{"compound": "CoSO4F", "space_group": "C2/c", "method": "r2SCAN+U", "current spin polarization along the optimal direction [%]": 0.0, "maximum altermagnetic spin splitting [eV]": 0.00, "average AM spin splitting [eV]": 0.000, "E(lowest non-altermagnetic order) − E(lowest altermagnetic order) [meV per magnetic atom]": -9.4}
{"compound": "ScMnO3", "space_group": "Pnma", "method": "r2SCAN+U", "current spin polarization along the optimal direction [%]": 0.0, "maximum altermagnetic spin splitting [eV]": 0.00, "average AM spin splitting [eV]": 0.000, "E(lowest non-altermagnetic order) − E(lowest altermagnetic order) [meV per magnetic atom]": -2.7}
{"compound": "Li2TiCl4", "space_group": "Imma", "method": "r2SCAN+U+rVV10", "current spin polarization along the optimal direction [%]": 0.0, "maximum altermagnetic spin splitting [eV]": 0.00, "average AM spin splitting [eV]": 0.000, "E(lowest non-altermagnetic order) − E(lowest altermagnetic order) [meV per magnetic atom]": -0.5}
{"compound": "ReNiO4", "space_group": "P2_1/c", "method": "r2SCAN+U", "current spin polarization along the optimal direction [%]": 0.0, "maximum altermagnetic spin splitting [eV]": 0.00, "average AM spin splitting [eV]": 0.000, "E(lowest non-altermagnetic order) − E(lowest altermagnetic order) [meV per magnetic atom]": -6.9}
{"compound": "Sc2FeGd2Cl4", "space_group": "Cc", "method": "DFT-r2SCAN", "current spin polarization along the optimal direction [%]": 0.0, "maximum altermagnetic spin splitting [eV]": 0.00, "average AM spin splitting [eV]": 0.000, "E(lowest non-altermagnetic order) − E(lowest altermagnetic order) [meV per magnetic atom]": -88.2}
{"compound": "orthorhombic copper germanate", "method": "DFT-r2SCAN", "current spin polarization along the optimal direction [%]": 0.0, "maximum altermagnetic spin splitting [eV]": 0.00, "average AM spin splitting [eV]": 0.000, "E(lowest non-altermagnetic order) − E(lowest altermagnetic order) [meV per magnetic atom]": -23.5}
{"compound": "NiFeV2P2", "space_group": "Pmc2_1", "method": "DFT-r2SCAN", "current spin polarization along the optimal direction [%]": 0.0, "maximum altermagnetic spin splitting [eV]": 0.00, "average AM spin splitting [eV]": 0.000, "E(lowest non-altermagnetic order) − E(lowest altermagnetic order) [meV per magnetic atom]": 0.0}
{"compound": "Mn2F5", "space_group": "P-1", "method": "r2SCAN+U", "current spin polarization along the optimal direction [%]": 0.0, "maximum altermagnetic spin splitting [eV]": 0.00, "average AM spin splitting [eV]": 0.000, "E(lowest non-altermagnetic order) − E(lowest altermagnetic order) [meV per magnetic atom]": -25.2}